{"formula": "hydroxylated α-cristobalite SiO2(101) with 4.9 single silanols per nm²", "case": "reaction O-Hf(C5H5)(NMe2)2* + O3 → O-Hf(C5H5)(NMe2)(NMeCH2-OOOH)* (oxidant's insertion; following O-H* + HfCp(NMe2)3 → O-Hf(C5H5)(NMe2)2* + HNMe2; the grafted Hf is bonded to one O of the surface), 1.63 nm² cell", "xc": "r²SCAN+rVV10", "transition-state interatomic distance of the C–O bond made in the reaction [Å]": 3.41, "transition-state interatomic distance of the H–O bond made in the reaction [Å]": 1.39, "TS bond length of the C–H bond that is cleaved [Å]": 1.22, "lower bound on the imaginary frequency of the transition state [cm⁻¹]": 228}